First-principles data

Li4(I2)(TeO3)2 [P21/c] was studied in an independent-particle absorption spectrum (r²SCAN+rVV10, shifted to HSE06's gap), where its birefringence value (Δn) at λ = 589 nm equals 1.183, its optical constant n at 589 nm equals 2.46 and its computed absorption onset offset E_onset − E_g equals 0.04 eV.

Within an independent-particle absorption spectrum (r²SCAN, shifted to HSE06's gap), cubic MoGa4Cd3O12 [Ia-3, no. 206] is found to have a birefringence value (Δn) at λ = 589 nm of 0.000, an optical constant n at 589 nm of 2.32 and a computed absorption onset offset E_onset − E_g of 0.08 eV.

monoclinic Mo2Sb3BO12 [C2/c, no. 15] was studied in an independent-particle absorption spectrum (r²SCAN, shifted to HSE06's gap), where its birefringence value (Δn) at λ = 589 nm equals 0.205, its optical constant n at 589 nm equals 2.38 and its computed absorption onset offset E_onset − E_g equals 0.09 eV.

tetragonal CdGeS3 [I-42d, no. 122] was studied in an independent-particle absorption spectrum (r²SCAN, shifted to HSE06's gap), where its birefringence value (Δn) at λ = 589 nm equals 0.073, its optical constant n at 589 nm equals 2.42 and its computed absorption onset offset E_onset − E_g equals 0.12 eV.